{"formula": "CrWN2", "sg": "P-6m2", "case": "-1% biaxial strain in the (0001) plane", "xc": "r²SCAN+rVV10", "net magnetization [μ_B/atom]": 0.42}
{"formula": "monoclinic ordered Sn₀.₇₅Ge₀.₂₅O₂", "sg": "C2/m", "case": "(001) biaxial strain, ε = +3%", "xc": "rigid-ion Morse (force field)", "average volume per atom [Å³ per atom]": 11.6}
{"formula": "monoclinic Li₄Au₃Cu₃Ge₂", "sg": "Cm", "case": "(010) biaxial strain, ε = +1.2%", "xc": "PET-MAD-S 1.6 (machine-learned potential)", "E_strained − E_unstrained [meV/atom]": 1.932, "mean in-plane stress σ∥ (positive = tensile) [GPa]": 1.574}
{"formula": "Ge5SiN8", "sg": "Pm", "case": "-1.2% biaxial strain in the (001) plane", "xc": "PBEsol", "unit cell dimension a [Å]": 7.877, "lattice parameter b [Å]": 3.018, "cell parameter along the c axis [Å]": 8.022, "calculated density [g/cc]": 5.028, "mean NN distance [Å]": 1.799, "smallest first-neighbour distance of nitrogen [Å]": 1.737}